Computed values

a-InGaZnO4 with OH coverage of 6.9 nm⁻², surface O atom (bonded to H and Ga, and to Al of the adsorbate; donating an H bond to O; 0.1 Å above the adsorbate-free surface's top heavy atom) beside intact adsorbed AlMe3, coverage 0.86 × 10¹⁴ cm⁻²
functional: r2SCAN ΔSCF on r2SCAN+rVV10 geometries
remark: its lab check passed, but had no case like this; one small patch, and a learned potential made the glass; the surface is metastable, as it has a lower form; at best metastable, as a reacted form is lower
core-level O 1s binding energy (from the vacuum level of the adsorbate-free surface, calibrated to one measured line): 537.18 eV
core-level O 1s binding-energy shift (relative to the substrate's own line): 2.63 eV
initial-state part of the O 1s shift (relative to the substrate's own line): 1.17 eV
final-state (screening) part of the O 1s shift (relative to the substrate's own line): 1.46 eV

single Pt adatom on monolayer WS2, unreacted with the surface
functional: DFT (PBEsol)
remark: the same calculation in r2SCAN+rVV10 missed its lab check; the program warned about an electronic state
binding energy against the free atom (positive if bound): 3.33 eV

the reaction Rh(CH2CHCH2)3* → Rh(CH2CHCH2)2* + CH2CHCH2* on Rh(111) precovered with 5.1 O per nm², 1.57 nm² cell
functional: harmonic transition-state theory on RPBE//rev-vdW-DF2
remark: only an estimate, as no saddle converged; may be too fast, as any rise to the separated fragments isn't counted; the reactant is unbound in this method, so this means little
log10 of the forward rate constant in s⁻¹ (200 °C): 5.6
log10 of the forward rate constant in s⁻¹ (300 °C): 6.8
log10 of the forward rate constant in s⁻¹ (400 °C): 7.7

hydrogen-terminated Si(110) surface, reaction GeCl2(g) + H* → GeHCl2* (insertion in a surface bond) at a surface Si atom, surface cell area 1.25 nm²
functional: transition-state theory on r2SCAN+rVV10
remark: not checked against measurements
log10 of the rate of crossing the barrier in s⁻¹ (from the gas at 1 Torr, per free site, 400 °C): -4.5
log10 of the rate of crossing the barrier in s⁻¹ (from the gas at 1 Torr, per free site, 600 °C): -3.1
log10 of the rate of crossing the barrier in s⁻¹ (from the gas at 1 Torr, per free site, 800 °C): -2.1
log10 of the rate of crossing the barrier in s⁻¹ (from the gas at 1 Torr, per free site, 1000 °C): -1.5
log10 of the rate constant of crossing the barrier in s⁻¹ (from the adsorbed state, 400 °C): 3.2
log10 of the rate constant of crossing the barrier in s⁻¹ (from the adsorbed state, 600 °C): 5.3

bixbyite In2O3 (space group Ia-3), interstitial N, charge +1, spin 1, about C1 symmetry, nucleus: O with 4 In at 2.16 to 2.26 Å, 2.78 Å from the atom with the most spin
functional: HSE06 hybrid DFT
net p spin on the atom (in its PAW sphere): 0.034 electrons

aqueous [SnF(OH)3]²⁻, seesaw, singlet
functional: B3LYP-D4/C-PCM with no outer waters
bond length from Sn to F: 2.401 Å
shortest bond length from Sn to hydroxide: 2.144 Å
longest bond length from Sn to hydroxide: 2.233 Å

amorphous GaZnO_x (Ga/Zn = 2/1), Ga atom (bonded to 4 O; 2.83 Å from the defect) at an O vacancy (charge +2; the missing O was bonded to 3 Ga; nearest metals Ga at 2.4 Å, Ga at 2.5 Å, Ga at 2.6 Å, Ga at 2.8 Å and Zn at 3.0 Å)
functional: r2SCAN meta-GGA
remark: not checked against measurements; a learned potential made the glass; includes a lasting rearrangement of the glass; without the cell's charged background, about 0.2 eV higher per unit of positive charge; with the core hole its sign may differ
initial-state Ga 1s binding-energy shift (relative to its element's mean in the defect-free film): 0.04 eV
initial-state Ga 1s binding-energy shift (relative to the same atom without the defect): 0.05 eV

gas-phase dissociative electron attachment e⁻ + (CH2SiCl2)2 → C2H3Cl4Si2⁻ (SMILES Cl[Si]1(Cl)[CH][Si](Cl)(Cl)C1) + H, parent molecule: 1,1,3,3-tetrachloro-1,3-disilacyclobutane
functional: CCSD(T)//ωB97X-D3(BJ)
remark: not checked against measurements
thermochemical threshold energy at 0 K: 0.92 eV

GaAs (F-43m) with Se on 3.7% of the As sites (8.1×10²⁰ cm⁻³), periodic array of neutral dopants, at the undoped r2SCAN lattice, no spin-orbit coupling
functional: LAK on r2SCAN geometries
remark: not checked against measurements; the Fermi level is uncertain; the sampled k-points may miss some valleys
Fermi level above the conduction band edge: 0.713 eV

monoclinic HfO2(-111) hydroxylated to 2.3 bridged and 2.3 terminal OH groups/nm², surface O atom (bonded to 3 Hf, and to Hf of the adsorbate; 1.2 Å below the adsorbate-free surface's top heavy atom) beside the adsorbed product of the step O-H* + Hf(NEt2)4 → O-Hf(NEt2)3* + HNEt2, coverage 0.76 × 10¹⁴ cm⁻²
functional: r2SCAN on r2SCAN+rVV10 geometries
remark: the product may have lower forms
Bader charge of O (ground state): -1.37 e
Bader charge of O (with the core hole, counting its charge): -0.84 e

amorphous HfAl2O5 with one added Cu atom, charge state q = +2, electron chemical potential at midgap, average over the cells' most stable sites
functional: r2SCAN meta-GGA
remark: not checked against measurements; a learned potential made the glass; the glass settled further in some cells
solution energy (against bulk Cu): 1.76 eV
solution energy (against a free Cu atom): -2.14 eV

EI fragmentation ZrF2(NH2) + e⁻ → [NH2]⁺ + ZrF2 + 2e⁻ (gas phase)
functional: r2SCAN-D4//ωB97X-D3(BJ)
remark: not checked against measurements; a ground state's spin is unsure
thermochemical threshold energy at 0 K: 15.55 eV

a-SiO2 with OH coverage of 4.1 nm⁻², surface O atom (bonded to H and Si, and to Al of the adsorbate; donating an H bond to O; 0.1 Å below the adsorbate-free surface's top heavy atom) beside intact adsorbed AlCl3, coverage 0.69 × 10¹⁴ cm⁻²
functional: r2SCAN ΔSCF on r2SCAN+rVV10 geometries
remark: its lab check passed, but had no case like this; one small patch, and a learned potential made the glass; the surface is metastable, as it has a lower form
core-level O 1s binding energy (from the vacuum level of the adsorbate-free surface, calibrated to one measured line): 539.46 eV
core-level O 1s binding-energy shift (relative to the substrate's own line): 1.26 eV
initial-state part of the O 1s shift (relative to the substrate's own line): 1.10 eV
final-state (screening) part of the O 1s shift (relative to the substrate's own line): 0.16 eV

amorphous In-Ga-Zn oxide (In:Ga:Zn = 1:4:1), O vacancy (charge +1; the missing O was bonded to 1 In and 3 Ga; nearest metals Ga at 1.8 Å, Ga at 2.1 Å, Ga at 2.5 Å, In at 2.5 Å and Ga at 3.2 Å)
functional: r2SCAN meta-GGA
remark: not checked against measurements; a learned potential made the glass; this form is never the stable one in HSE06
standard deviation of the whole ESR pattern from In, Ga and H hyperfine splittings: 136.5 mT
standard deviation of the whole ESR pattern from In, Ga and H hyperfine splittings (without the nucleus that adds most): 11.1 mT
participation ratio of the spin (as a share of a cell of about 170 atoms): 0.022

single F-for-O substitution in an amorphous oxide with cation composition In:Ga:Zn = 2:3:1, O site, d(O–Ga) = 1.94, 2.06 Å and d(O–In) = 2.23, 2.37 Å in the defect-free cell, EF = E_CBM, chemical potentials from ½F2 and ½O2
functional: HISS
remark: a learned potential made the glass; not checked against measurements; one site in one model
formation energy (charge +1): -0.59 eV
formation energy (charge -1): 0.70 eV

the aqueous conversion of [Fe(OH)3(H2O)3] (distorted octahedral, sextet) to [Fe(OH)3(H2O)2] (trigonal bipyramidal, sextet), balanced by liquid water
functional: LC-ωPBE-D3(BJ)/SMD//B3LYP-D4 with no outer waters
remark: not checked against measurements
standard Gibbs energy change at 25 °C: -18.0 kJ/mol

monoclinic zirconium(IV) oxide, oxygen interstitial, charge +1, spin 1/2, about C1 symmetry, nucleus: O with 3 Zr at 2.07 to 2.15 Å and 1 O at 2.24 Å, 2.24 Å from the atom with the most spin
functional: HSE06 hybrid DFT
remark: this charge is never the stable one
isotropic ¹⁷O hyperfine coupling a: -28.5 MHz
axial ¹⁷O hyperfine coupling b (A∥ = a + 2b): -28.0 MHz
quadrupole coupling eQVzz/h of ¹⁷O: -1.71 MHz
field-gradient asymmetry η: 0.53
net spin on the atom (in its Voronoi cell): 0.165 electrons
net s spin on the atom (in its PAW sphere): 0.005 electrons

Si2=N• dangling bond near the Si3N4/polar GaN interfaces, 1.8 Å into the amorphous Si3N4 from interface 2, the N face, (000-1), of GaN against Si3N4, total charge 0, reaction: among the atoms of N• + H2, a step that breaks N-H and N-H and forms N-H
functional: r2SCAN meta-GGA
remark: one path at one site in one model; a more direct path may be much lower; more than one step, with one saddle converged; the products have a lower arrangement; only H's modes are counted; not checked against measurements
zero-point correction to the forward barrier (with hydrogen): -0.177 eV
zero-point correction to the forward barrier (with deuterium): -0.125 eV
zero-point correction to the reverse barrier (with hydrogen): 0.006 eV
zero-point correction to the reverse barrier (with deuterium): 0.004 eV
zero-point correction to the reaction energy (with hydrogen): -0.182 eV
zero-point correction to the reaction energy (with deuterium): -0.129 eV

Ga2O3 in the amorphous phase, Ga atom (bonded to 5 O at 1.78 to 2.06 Å), quenched structure 2, no defects
functional: r2SCAN with semicore states
remark: such values missed their lab check; a learned potential made the glass
quadrupole coupling C_Q of ⁷¹Ga: -13.0 MHz

bare (0001) face of ruthenium, reaction Hf(NMe2)4 → C8H23HfN4* + H* (by C-H scission; Hf(NMe2)4 = tetrakis(dimethylamido)hafnium) at a full inhibitor layer of ethanol (bound by EtOH → C2H5O* + ½ H2; 5.7 per nm²), at a gas pressure of 10 Pa, in a 1.57 nm² simulation cell
functional: transition-state theory on optB88-vdW//r2SCAN+rVV10
remark: not checked against measurements; assumes that the H is carried off; the inhibitors move aside, over an unknown barrier; with estimated vibrations
log10 of the net rate per site in s⁻¹, ignoring competing reactions (150 °C): -16.8
log10 of the net rate per site in s⁻¹, ignoring competing reactions (250 °C): -14.9
log10 of the net rate per site in s⁻¹, ignoring competing reactions (350 °C): -13.6

anatase-phase TiO2 with 1 Ti replaced by W and 2 O replaced by N in a cell of 8 formula units, stress-free Cm structure, most stable atomic arrangement found
functional: r2SCAN+rVV10
remark: not checked against measurements
mean bond length of Ti: 1.954 Å
effective coordination number of Ti: 5.9
mean bond length of W: 1.904 Å
effective coordination number of W: 4.9

amorphous Si3N4 with 4.3 NH2 and 4.3 NH per nm², reaction [C6H5S]* + MoCl5 → Cl* + [C6H5S]MoCl4 at a full inhibitor layer of benzenethiol (bound by PhSH + NH2* → C6H5S* + NH3; 3.4 per nm²), less one molecule per cell,, 1.16 nm² cell
functional: optB88-vdW//r2SCAN+rVV10
remark: not checked against measurements; from a constrained structure, not a true saddle; its edge-sharing tetrahedra may be unusually reactive; one patch of a glass that a learned potential made; the slab has a lower form
transition-state energy (relative to the separated reactants): 0.74 eV
activation barrier (from the adsorbed state): 2.14 eV

gas-phase dissociative electron attachment e⁻ + BHMe2 → BMe2 + H⁻
functional: ωB97M-V//ωB97X-D3(BJ)
remark: not checked against measurements
thermochemical threshold energy at 0 K: 3.69 eV

cluster of 6 Ru atoms on a MoSe2 monolayer, most stable structure located, not reacted with the substrate
functional: HSE06+D3(BJ)//r2SCAN+rVV10
remark: the same calculation in r2SCAN+rVV10 missed its lab check; its magnetic state differs between methods
binding energy per atom against isolated adatoms (positive if bound): 1.11 eV
binding energy per atom against free atoms (positive if bound): 3.49 eV

wurtzite ZnO with Na on 8.33% of the cation sites and Y on 8.33% of the cation sites, stress-free, one quasi-random Zn40Na4Y4O48 cell, single domain
functional: DFT-LDA
remark: not checked against measurements
elastic constant C11: 181 GPa
elastic constant C12: 117 GPa
elastic constant C13: 106 GPa
elastic constant C33: 170 GPa
elastic constant C44: 32 GPa

bare W(110), HfCl4 adsorbed on a full inhibitor layer of iodoethane (bound by EtI → C2H4* + I* + ½ H2; 2.7 per nm²), 1.48 nm² cell
functional: transition-state theory on optB88-vdW//r2SCAN+rVV10
remark: not checked against measurements; with estimated vibrations
Arrhenius activation energy of molecular desorption (250 °C): 0.49 eV
log10 of the rate constant of molecular desorption in s⁻¹ (150 °C): 10.6
log10 of the rate constant of molecular desorption in s⁻¹ (250 °C): 11.7
log10 of the rate constant of molecular desorption in s⁻¹ (350 °C): 12.5

IrIn3 (space group P42/mnm), r2SCAN structure
functional: r2SCAN+SOC
ballistic conductance per area (across the (001) plane): 0.162 ×10¹⁵ S/m²
ballistic conductance per area (across the (100) plane): 0.133 ×10¹⁵ S/m²
ballistic conductance per area (across the (110) plane): 0.129 ×10¹⁵ S/m²
ballistic conductance per area (across the (101) plane): 0.143 ×10¹⁵ S/m²
ballistic conductance per area (across the (111) plane): 0.142 ×10¹⁵ S/m²

bare TiN(100), reaction Ru(EtCp)2 → C14H17Ru* + H* (by C-H scission, on the surface's metal atoms; Ru(EtCp)2 = bis(ethylcyclopentadienyl)ruthenium) at a full inhibitor layer of N,N-dimethylaniline (bound by PhNMe2 → C8H10N* + ½ H2; 2.2 per nm²), 1.78 nm² cell, gas at 10 Pa
functional: transition-state theory on rev-vdW-DF2//r2SCAN+rVV10
remark: not checked against measurements; a higher saddle may lie on the way; assumes that the H is carried off; its electronic state is in doubt; with estimated vibrations
log10 of the net rate per site in s⁻¹, ignoring competing reactions (150 °C): -30.5
log10 of the net rate per site in s⁻¹, ignoring competing reactions (250 °C): -24.9
log10 of the net rate per site in s⁻¹, ignoring competing reactions (350 °C): -21.0

α-aluminum(III) oxide (space group R-3c), carbon incorporated on the aluminum sublattice, charge -1, atom: C with 3 O at 1.50 Å and 1 Al at 2.10 Å, part of the defect
functional: r2SCAN ΔSCF
remark: such values missed their lab check; less sure, as charge may have moved towards the hole
core-level C 1s binding-energy shift (relative to C on Al's site at charge +1): -4.66 eV
final-state (screening) part of the C 1s shift (relative to C on Al's site at charge +1): -0.03 eV

gas-phase reaction Nb(CH3O)5 → NbO(CH3O)4 + CH3
functional: a collision-limit estimate on PBE0-D3(BJ) with Lindemann falloff
remark: not checked against measurements
log10 of an upper bound on the rate constant in s⁻¹ (300 °C, in 100 Pa of N2): -11.9

amorphous InZnO_x (In/Zn = 1/3), O atom (bonded to 1 In and 3 Zn; 3.32 Å from the defect) at an O vacancy holding one H (charge -1; as H on metal; the missing O was bonded to 3 In and 1 Zn; nearest metals In at 1.7 Å, Zn at 2.0 Å, Zn at 2.2 Å, Zn at 2.7 Å and Zn at 3.0 Å)
functional: r2SCAN meta-GGA
remark: not checked against measurements; a learned potential made the glass; it may ionize in a larger cell; metals trap two of the electrons, and in HSE06 such forms are almost never as stable as charge +1; without the cell's charged background, about 0.2 eV higher per unit of positive charge; with the core hole its sign may differ
initial-state O 1s binding-energy shift (relative to its element's mean in the defect-free film): -0.34 eV
initial-state O 1s binding-energy shift (relative to the same atom without the defect): 0.01 eV

BN (space group F-43m), As on B's site, charge +2, no free-carrier scattering
functional: PBEsol (partly with r2SCAN force constants) + T-matrix and Boltzmann transport
remark: the same calculation in r2SCAN missed its lab check on dopants that give free carriers; the defect's scattering is probably a little low; from a small supercell, whose images affect the defect strongly
threshold defect concentration (lowering the lattice thermal conductivity at 300 K by 10%): 2.7e+18 cm⁻³
threshold defect concentration (lowering the lattice thermal conductivity at 300 K by 50%): 5.8e+19 cm⁻³